{"compound": "single Rh adatom at a square-microfacet (A-type) step on the Au(111) surface", "method": "transition-state theory on PBEsol with r2SCAN+rVV10's prefactor", "remark": "the same calculation in r2SCAN+rVV10 missed its lab check on barriers; the adatom is metastable, as it's lower once it enters or rearranges the surface", "hopping rate per path along the step edge, at its foot, at 25 °C [s⁻¹]": 0.035, "hopping rate per path along the step edge, at its foot, at 100 °C [s⁻¹]": 23, "hopping rate per path along the step edge, at its foot, at 250 °C [s⁻¹]": 38000, "hopping rate per path along the step edge, at its foot, at 400 °C [s⁻¹]": 2.3e+06}
{"compound": "lone Nb adatom on stepped Ti(0001) at the B step (triangular microfacet)", "method": "transition-state theory on r2SCAN+rVV10 with PBEsol's prefactor", "remark": "this method missed its lab check on barriers; the adatom is metastable, as it's lower once it enters or rearranges the surface", "hopping rate per path along the step edge, at its foot, at 25 °C [s⁻¹]": 1.5e+06, "hopping rate per path along the step edge, at its foot, at 100 °C [s⁻¹]": 2.7e+07, "hopping rate per path along the step edge, at its foot, at 250 °C [s⁻¹]": 7.5e+08, "hopping rate per path along the step edge, at its foot, at 400 °C [s⁻¹]": 4.7e+09}
{"compound": "single Mo adatom at a square-microfacet (A-type) step on the Ag(111) surface", "method": "transition-state theory on RPBE with r2SCAN+rVV10's prefactor", "remark": "the same calculation in r2SCAN+rVV10 missed its lab check on barriers; the adatom is metastable, as it's lower once it enters or rearranges the surface", "hopping rate per path along the step edge, at its foot, at 25 °C [s⁻¹]": 6.6e+07, "hopping rate per path along the step edge, at its foot, at 100 °C [s⁻¹]": 5.5e+08, "hopping rate per path along the step edge, at its foot, at 250 °C [s⁻¹]": 6.1e+09, "hopping rate per path along the step edge, at its foot, at 400 °C [s⁻¹]": 2.3e+10}
{"compound": "single Au adatom at a square-microfacet (A-type) step on the Os(0001) surface", "method": "transition-state theory on r2SCAN+rVV10", "remark": "this method missed its lab check on barriers", "hopping rate per path along the step edge, at its foot, at 25 °C [s⁻¹]": 5700, "hopping rate per path along the step edge, at its foot, at 100 °C [s⁻¹]": 320000, "hopping rate per path along the step edge, at its foot, at 250 °C [s⁻¹]": 3.3e+07, "hopping rate per path along the step edge, at its foot, at 400 °C [s⁻¹]": 4.2e+08}
{"compound": "single Mg adatom at a square-microfacet (A-type) step on the Cu(111) surface", "method": "transition-state theory on r2SCAN+rVV10", "remark": "this method missed its lab check on barriers; only a scale, as the barrier is under 3 kT", "hopping rate per path along the step edge, at its foot, at 400 °C [s⁻¹]": 2.4e+11}
{"compound": "lone Al adatom at a step of Ir(100) whose edge runs along a close-packed row", "method": "transition-state theory on r2SCAN+rVV10", "remark": "this method missed its lab check on barriers", "hopping rate per path along the step edge, at its foot, at 25 °C [s⁻¹]": 0.25, "hopping rate per path along the step edge, at its foot, at 100 °C [s⁻¹]": 130, "hopping rate per path along the step edge, at its foot, at 250 °C [s⁻¹]": 160000, "hopping rate per path along the step edge, at its foot, at 400 °C [s⁻¹]": 8.3e+06}
{"compound": "a single Ni adatom at a close-packed step of fcc Co(100)", "method": "transition-state theory on r2SCAN+rVV10 with RPBE's prefactor", "remark": "this method missed its lab check on barriers", "hopping rate per path along the step edge, at its foot, at 25 °C [s⁻¹]": 5e+06, "hopping rate per path along the step edge, at its foot, at 100 °C [s⁻¹]": 7.6e+07, "hopping rate per path along the step edge, at its foot, at 250 °C [s⁻¹]": 1.7e+09, "hopping rate per path along the step edge, at its foot, at 400 °C [s⁻¹]": 9.6e+09}
{"compound": "a single Al adatom at a B step (with a triangular microfacet), with Mn in every second site of its edge, of Al(111)", "method": "transition-state theory on r2SCAN+rVV10 with PBEsol's prefactor", "remark": "this method missed its lab check on barriers; the added element's arrangement is assumed", "hopping rate per path along the step edge, at its foot, at 25 °C [s⁻¹]": 14000, "hopping rate per path along the step edge, at its foot, at 100 °C [s⁻¹]": 680000, "hopping rate per path along the step edge, at its foot, at 250 °C [s⁻¹]": 5.9e+07, "hopping rate per path along the step edge, at its foot, at 400 °C [s⁻¹]": 7e+08}
{"compound": "isolated Ru adatom at the B-type step of Ru(0001), triangular microfacet, with every third step-edge site occupied by Sn", "method": "transition-state theory on r2SCAN+rVV10 with PBEsol's prefactor", "remark": "this method missed its lab check on barriers; the program warned about an electronic state; functionals disagree on its spin; the slab's magnetism may be an artefact; the added element's arrangement is assumed", "hopping rate per path along the step edge, at its foot, at 25 °C [s⁻¹]": 6.5e-08, "hopping rate per path along the step edge, at its foot, at 100 °C [s⁻¹]": 0.00053, "hopping rate per path along the step edge, at its foot, at 250 °C [s⁻¹]": 15, "hopping rate per path along the step edge, at its foot, at 400 °C [s⁻¹]": 4600}